First-principles data

bare ruthenium(0001), reaction C4H7O2* + H2O → nPrCOOH + OH* at a full inhibitor layer of butanoic acid (bound by nPrCOOH → C4H7O2* + ½ H2; 6.3 per nm²), 1.57 nm² surface unit cell, gas-phase pressure of 10 Pa / transition-state theory on optB88-vdW//r2SCAN+rVV10 (remark: r2SCAN+rVV10 missed its lab check on layers' densities and losses; includes a rearrangement of the surface; the saddle may be that of another motion) / Arrhenius activation energy of the reaction from the adsorbed state (250 °C) 1.13 eV / log10 of the rate constant of the reaction from the adsorbed state in s⁻¹ (250 °C) 2.4
bare Cu(100), reaction Ru(tmm)(CO)3 → Ru(tmm)(CO)2* + CO* (Ru(tmm)(CO)3 = tricarbonyl(trimethylenemethane)ruthenium) at a full inhibitor layer of butanethiol (bound by BuSH → C4H9S* + ½ H2; 5.9 per nm²), less one molecule per cell,, 1.01 nm² cell, gas at 10 Pa / transition-state theory on rev-vdW-DF2//r2SCAN+rVV10 (remark: not checked against measurements; the reference layer relaxed to a lower form; with estimated vibrations) / Arrhenius activation energy of the reaction from the adsorbed state (250 °C) 1.75 eV / log10 of the rate constant of the reaction from the adsorbed state in s⁻¹ (250 °C) -4.1 / log10 of the forward rate per site in s⁻¹, ignoring the reverse reaction (250 °C) -15.4
amorphous HfO2 with 6.7 OH/nm², reaction [C6H5N]H* + LaCp3 → [C6H5N]La(C5H5)2* + CpH (LaCp3 = tris(cyclopentadienyl)lanthanum) at a full inhibitor layer of aniline (bound by aniline + OH* → C6H6N* + H2O; 4.2 per nm²), less one molecule per cell,, 1.19 nm² surface unit cell, gas-phase pressure of 10 Pa / transition-state theory on optB88-vdW//r2SCAN+rVV10 (remark: not checked against measurements; one patch of a glass that a learned potential made; with estimated vibrations) / Arrhenius activation energy of the reaction from the adsorbed state (250 °C) 1.83 eV / log10 of the rate constant of the reaction from the adsorbed state in s⁻¹ (250 °C) -4.5 / log10 of the reverse rate constant in s⁻¹ (250 °C) 9.6 / log10 of the reaction probability per collision (250 °C) -11.8
clean (100)-oriented TiN surface, reaction [CHO2]* + Mo(CO)6 → [CHO2]Mo(CO)5* + CO at a full inhibitor layer of HCOOH (bound by HCOOH → CHO2* + ½ H2; 5.6 per nm²), 1.78 nm² surface unit cell, gas-phase pressure of 10 Pa / transition-state theory on rev-vdW-DF2//r2SCAN+rVV10 (remark: not checked against measurements; from a constrained structure, not a true saddle; its electronic state is in doubt; with estimated vibrations) / Arrhenius activation energy of the reaction from the adsorbed state (250 °C) 1.81 eV / log10 of the rate constant of the reaction from the adsorbed state in s⁻¹ (250 °C) -6.9
W(110) with a (2×1) array of threefold-coordinated O adatoms at a coverage of 0.5 ML, reaction Ru(EtCp)2 → C14H17Ru* + H* (by C-H scission, on the surface's metal atoms; Ru(EtCp)2 = bis(ethylcyclopentadienyl)ruthenium), 1.13 nm² surface unit cell, gas-phase pressure of 10 Pa / transition-state theory on r2SCAN+rVV10 (remark: this method missed its lab check on sticking probabilities) / Arrhenius activation energy of the reaction from the adsorbed state (250 °C) 0.44 eV / log10 of the prefactor of the reaction from the adsorbed state in s⁻¹ (250 °C) 12.4 / log10 of the rate constant of the reaction from the adsorbed state in s⁻¹ (250 °C) 8.2 / log10 of the reverse rate constant in s⁻¹ (250 °C) 3.8 / log10 of the reaction probability per collision (250 °C) -0.2
amorphous SiO2 with 4.1 Si-CH3 per nm², reaction Mo(PhEt)2 → Mo(PhEt)* + PhEt (Mo(PhEt)2 = bis(ethylbenzene)molybdenum), 1.45 nm² cell, gas at 10 Pa / transition-state theory on HSE06-D3(BJ)//r2SCAN+rVV10 (remark: r2SCAN+rVV10 missed its lab check on sticking probabilities; a higher saddle may lie on the way; a lower path may exist; an unconfirmed saddle; from a constrained structure, not a true saddle; may include the release of crowding strain; one patch of a glass that a learned potential made; the slab may have a lower form) / Arrhenius activation energy of the reaction from the adsorbed state (250 °C) 1.83 eV / log10 of the rate constant of the reaction from the adsorbed state in s⁻¹ (250 °C) -3.9 / log10 of the reaction probability per collision (250 °C) -20.0